crystal, case, theory, remark, result
the reaction Rh(cod)* → Rh(cyclo[CCH2CH2CHCHCH2CH2CH])* + H* on Rh(100), "cod: 1,5-cyclooctadiene", harmonic transition-state theory on rev-vdW-DF2, this method missed its lab check on barriers, "log10 k_f(200 °C) in s⁻¹ 10.0; log10 k_f(300 °C) in s⁻¹ 10.3; log10 k_f(400 °C) in s⁻¹ 10.5; log10 of the reverse rate constant in s⁻¹ at 300 °C, per site at unit coverages 7.6"
N2H4(ad) → 2 NH2(ad) on Mo(110) ((CH3)3CN precoverage: 2.9 nm⁻²), lateral cell area: 1.75 nm², harmonic transition-state theory on RPBE//rev-vdW-DF2, -, "log10 k_f(200 °C) in s⁻¹ 9.3; log10 k_f(300 °C) in s⁻¹ 10.0; log10 k_f(400 °C) in s⁻¹ 10.5; log10 of the reverse rate constant in s⁻¹ at 300 °C, per site at unit coverages -15.5"
the reaction Ru(C6H6)(tmm)* → Ru(cyclo[CCHCHCHCHCH])(tmm)* + H* on Ru(0001) precovered with 3.1 tmm per nm², "1.59 nm² cell, tmm: trimethylenemethane", harmonic transition-state theory on RPBE//rev-vdW-DF2, "the barrier may be too high, as the path starts above the reactants' lowest state; may be too fast, as any rise to the separated fragments isn't counted; the reactant is unbound in this method, so this means little", log10 k_f(200 °C) in s⁻¹ -24.0; log10 k_f(300 °C) in s⁻¹ -17.7; log10 k_f(400 °C) in s⁻¹ -13.2
reaction MoH2(Cp)* → MoH2* + (Cp)* on Mo/Si-terminated tetragonal MoSi2(110), -, harmonic transition-state theory on r2SCAN+rVV10//rev-vdW-DF2, the same calculation in rev-vdW-DF2 missed its lab check on barriers, "log10 k_f(200 °C) in s⁻¹ -8.4; log10 k_f(300 °C) in s⁻¹ -4.4; log10 k_f(400 °C) in s⁻¹ -1.7; log10 of the reverse rate constant in s⁻¹ at 300 °C, per site at unit coverages 8.4"
W(CH3)Cl5* → WCl5* + CH3* on W(110), -, harmonic transition-state theory on rev-vdW-DF2, "this method missed its lab check on barriers; the path may rise further; the barrier may be far too high, as the path may not begin at the reactant's lowest pose; only an estimate, as no saddle converged", "log10 k_f(200 °C) in s⁻¹ 9.6; log10 k_f(300 °C) in s⁻¹ 10.3; log10 k_f(400 °C) in s⁻¹ 10.9; log10 of the reverse rate constant in s⁻¹ at 300 °C, per site at unit coverages -18.6"
*CH2C(O)CHC(CH)O + *O → *CHC(O)CHC(CH)O + *OH on Ir(100), -, harmonic transition-state theory on optB88-vdW//rev-vdW-DF2, the same calculation in rev-vdW-DF2 missed its lab check on barriers, "log10 of the forward rate constant in site⁻¹ s⁻¹ at 200 °C and unit coverages 1.3; log10 of the forward rate constant in site⁻¹ s⁻¹ at 300 °C and unit coverages 3.3; log10 of the forward rate constant in site⁻¹ s⁻¹ at 400 °C and unit coverages 4.8; log10 of the reverse rate constant in s⁻¹ at 300 °C, per site at unit coverages 2.5"
SiCl2OC(CH3)(CHC(CH3)(O))* → SiClOC(CH3)(CHC(CH3)(O))* + Cl* on Sc/Si-terminated ScSi(010) (axes c < a < b), -, harmonic transition-state theory on optB88-vdW//rev-vdW-DF2, the same calculation in rev-vdW-DF2 missed its lab check on barriers, "log10 k_f(200 °C) in s⁻¹ 12.0; log10 k_f(300 °C) in s⁻¹ 12.2; log10 k_f(400 °C) in s⁻¹ 12.3; log10 of the reverse rate constant in s⁻¹ at 300 °C, per site at unit coverages 2.0"
reaction SiH2N(C(CH3)(NCH3))(CH3)* → SiHN(C(CH3)(NCH3))(CH3)* + H* on Ni/Si-terminated NiSi(010) (axes b < a < c), -, harmonic transition-state theory on RPBE//rev-vdW-DF2, the surface itself rearranges; the saddle is mainly another motion than the bond's breaking, "log10 k_f(200 °C) in s⁻¹ 13.0; log10 k_f(300 °C) in s⁻¹ 13.1; log10 k_f(400 °C) in s⁻¹ 13.1; log10 of the reverse rate constant in s⁻¹ at 300 °C, per site at unit coverages 10.5"
ligand release Al(CH3CH(CH2)CH3)Cl2* → AlCl2* + CH3CH(CH2)CH3* on the Al-terminated D023 ZrAl3(110) slab, -, harmonic transition-state theory on r2SCAN+rVV10//rev-vdW-DF2, the same calculation in rev-vdW-DF2 missed its lab check on barriers, "log10 k_f(200 °C) in s⁻¹ 8.1; log10 k_f(300 °C) in s⁻¹ 8.8; log10 k_f(400 °C) in s⁻¹ 9.4; log10 of the reverse rate constant in s⁻¹ at 300 °C, per site at unit coverages 11.1; log10 of the reaction probability per incident gas molecule at 300 °C 0.0"
the reaction CH3CHCH2* → CH3CHCH* + H* on Al-terminated NiAl(100), -, harmonic transition-state theory on RPBE//rev-vdW-DF2, -, "log10 k_f(200 °C) in s⁻¹ 1.1; log10 k_f(300 °C) in s⁻¹ 3.3; log10 k_f(400 °C) in s⁻¹ 4.8; log10 of the reverse rate constant in s⁻¹ at 300 °C, per site at unit coverages 4.6; log10 of the reaction probability per incident gas molecule at 300 °C -5.7"
the reaction Cu(acac)2* → Cu(CH3C(O)CHC(CH2)O)(acac)* + H* on Al/Cu-terminated θ-CuAl2(101), acac: acetylacetonate, harmonic transition-state theory on optB88-vdW//rev-vdW-DF2, the same calculation in rev-vdW-DF2 missed its lab check on barriers; it probably has a faster way to split, "log10 k_f(200 °C) in s⁻¹ 4.8; log10 k_f(300 °C) in s⁻¹ 6.0; log10 k_f(400 °C) in s⁻¹ 6.9; log10 of the reverse rate constant in s⁻¹ at 300 °C, per site at unit coverages 8.9; log10 of the reaction probability per incident gas molecule at 300 °C 0.0"
reaction Al(N(CH3)2)2(dmap)* → Al(N(CH3)2)(dmap)* + N(CH3)2* on Al/Cu-terminated η2-CuAl(001) (axes b < c < a), dmap: 1-dimethylamino-2-propoxide, harmonic transition-state theory on optB88-vdW//rev-vdW-DF2, the same calculation in rev-vdW-DF2 missed its lab check on barriers, "log10 k_f(200 °C) in s⁻¹ 1.9; log10 k_f(300 °C) in s⁻¹ 4.1; log10 k_f(400 °C) in s⁻¹ 5.7; log10 of the reverse rate constant in s⁻¹ at 300 °C, per site at unit coverages 3.3; log10 of the reaction probability per incident gas molecule at 300 °C 0.0"